We ran PBE on Cu2S6Ta3 [Cm] and found that its formation energy is -0.91 eV/atom.
When Ag2Cd4PdRh [P4mm] is calculated with r²SCAN+rVV10, the density is 10.47 g/cm³, the energy above competing phases is 22 meV/atom, the cohesive energy is 2.94 eV/atom and the states at Fermi level is 0.30 per eV per atom.
We ran r2SCAN on Cs2LuAlO4 [P21] and found that its volume is 19.9 Å³/atom.
We ran r²SCAN+rVV10 on BrOTl [Pmmn] and found that its volume is 22.9 Å³/atom.
When F12Mn3Rb4 [I41/amd] is calculated with r²SCAN+U, the largest atomic moment is 4.21 μB, the magnetisation is 0.00 T and the lead of parallel spins over the best other order is -25 meV per magnetic atom.
We ran PBE+U on La2NiO4 [Cmce] and found that its theoretical least direct gap is 3.46 eV.
When Cl2CuFRb [I4/mcm] (transition: Néel) is calculated with r²SCAN linear response, mean field, the mean-field Néel temperature by linear response is 376 K.
When AsCdCs [P4/nmm] is calculated with r²SCAN+rVV10, the volume is 30.9 Å³/atom.
We ran r²SCAN+rVV10 on AlO6RbTi2 [C2/m] and found that its density is 3.84 g/cm³, its energy above competing phases is 13 meV/atom and its cohesive energy is 6.35 eV/atom.
We ran r2SCAN on HfSiV [P4/nmm] and found that its volume is 15.8 Å³/atom.
We ran r²SCAN+rVV10 on KNiP [P63/mmc] and found that its density is 3.38 g/cm³, its energy above competing phases is 156 meV/atom, its cohesive energy is 3.48 eV/atom and its states at Fermi level is 0.91 per eV per atom.
When BMoOs2 [P-6m2] is calculated with r2SCAN, the formation energy is -0.10 eV/atom.
We ran r2SCAN on MnOs2Sb [Fm-3m] and found that its largest atomic moment is 3.75 μB, its magnetisation is 0.00 T, its size of the spin polarisation at Fermi level is 0.0 % and its lead of parallel spins over the best other order is -13 meV per magnetic atom.
We ran r2SCAN on FeGe3La [I4mm] and found that its largest atomic moment is 1.69 μB, its magnetisation is 0.14 T, its size of the spin polarisation at Fermi level is 7 % and its lead of parallel spins over the best other order is 49 meV per magnetic atom.
We ran r2SCAN on Lu2ZrS4 [P2/m] and found that its formation energy is -2.10 eV/atom.
When ReScZn [R3m] is calculated with r2SCAN, the magnetic moment is 0.00 μB/atom.
When Br4H2ScY [Pm] is calculated with G₀W₀@r²SCAN, before the exciton, the theoretical band gap by G0W0, before the exciton is 4.75 eV.
We ran r²SCAN+rVV10 on Ga3O6Rh [R3] and found that its volume is 9.8 Å³/atom.
We ran r2SCAN on As (arsenic) [Pmma] and found that its density is 4.52 g/cm³, its energy above competing phases is 20 meV/atom and its cohesive energy is 2.86 eV/atom. In experiments on As (R-3m), the cohesive energy is 302.5 kJ/mol. In experiments on As (grey α, R-3m), the density is 5.778 g/cm³ (298 K).
We ran r²SCAN+rVV10 on CaIr2O4 [R-3m] and found that its density is 10.39 g/cm³ and its cohesive energy is 5.38 eV/atom.
We ran PBE on AsCaIn2P [P-3m1] and found that its volume is 26.4 Å³/atom.
We ran r2SCAN on PON (phosphorus oxynitride) [Cc] and found that its volume is 12.6 Å³/atom.
When BaBiCl6K [Pc] is calculated with r²SCAN+rVV10, the volume is 30.0 Å³/atom.
When Gd7N5O3 [R3m] is calculated with PBE, the formation energy is -2.04 eV/atom.